## Zn2WMoN4 in P-6m2
r2SCAN with spin–orbit coupling results
magnitude of the valence-band spin splitting: 0.00 meV
spin-orbit-induced spin splitting in the conduction band: 42 meV

## Cs2Ag2BaCl6 in C2/m
r2SCAN with spin–orbit coupling results
magnitude of the valence-band spin splitting: 0.00 meV
linear spin-splitting coefficient for holes: 0.00 eV Å
spin-orbit-induced spin splitting in the conduction band: 0.00 meV
spin-splitting parameter α of the conduction band: 0.00 eV Å

## Ag5(AsO4)F2 in Amm2
r2SCAN with spin–orbit coupling results
magnitude of the valence-band spin splitting: 0.00 meV
spin-orbit-induced spin splitting in the conduction band: 0.00 meV

## Ca5Cu2N4 in P4/ncc
r2SCAN with spin–orbit coupling results
magnitude of the valence-band spin splitting: 0.00 meV
linear spin-splitting coefficient for holes: 0.00 eV Å
spin-orbit-induced spin splitting in the conduction band: 0.00 meV
spin-splitting parameter α of the conduction band: 0.00 eV Å

## BaSr11Al4O16F4 in P422
r2SCAN with spin–orbit coupling results
magnitude of the valence-band spin splitting: 0.00 meV
spin-orbit-induced spin splitting in the conduction band: 0.00 meV

## Sr7Ag2Al6F34 in C2/m
r2SCAN with spin–orbit coupling results
magnitude of the valence-band spin splitting: 0.00 meV
linear spin-splitting coefficient for holes: 0.00 eV Å
spin-orbit-induced spin splitting in the conduction band: 0.00 meV
spin-splitting parameter α of the conduction band: 0.00 eV Å

## C19H15N3O in P-1
r2SCAN with spin–orbit coupling results
magnitude of the valence-band spin splitting: 0.00 meV
linear spin-splitting coefficient for holes: 0.00 eV Å
spin-orbit-induced spin splitting in the conduction band: 0.00 meV
spin-splitting parameter α of the conduction band: 0.00 eV Å

## CsTa(PO4)2 in C2/m
r2SCAN with spin–orbit coupling results
magnitude of the valence-band spin splitting: 0.00 meV
linear spin-splitting coefficient for holes: 0.00 eV Å
spin-orbit-induced spin splitting in the conduction band: 0.00 meV
spin-splitting parameter α of the conduction band: 0.00 eV Å

## Tl2PbBr2F2 in I4/mmm
r2SCAN with spin–orbit coupling results
magnitude of the valence-band spin splitting: 0.00 meV
linear spin-splitting coefficient for holes: 0.00 eV Å
spin-orbit-induced spin splitting in the conduction band: 0.00 meV
spin-splitting parameter α of the conduction band: 0.00 eV Å

## CsLaMo2O8 in P-3m1
r2SCAN with spin–orbit coupling results
magnitude of the valence-band spin splitting: 0.00 meV
linear spin-splitting coefficient for holes: 0.00 eV Å
spin-orbit-induced spin splitting in the conduction band: 0.00 meV
spin-splitting parameter α of the conduction band: 0.00 eV Å

## Hg3TiO2F6 in R-3m
r2SCAN with spin–orbit coupling results
magnitude of the valence-band spin splitting: 0.00 meV
linear spin-splitting coefficient for holes: 0.00 eV Å
spin-orbit-induced spin splitting in the conduction band: 0.00 meV
spin-splitting parameter α of the conduction band: 0.00 eV Å

## Ra2CuO2Cl in R-3m
r2SCAN with spin–orbit coupling results
magnitude of the valence-band spin splitting: 0.00 meV
linear spin-splitting coefficient for holes: 0.00 eV Å
spin-orbit-induced spin splitting in the conduction band: 0.00 meV
spin-splitting parameter α of the conduction band: 0.00 eV Å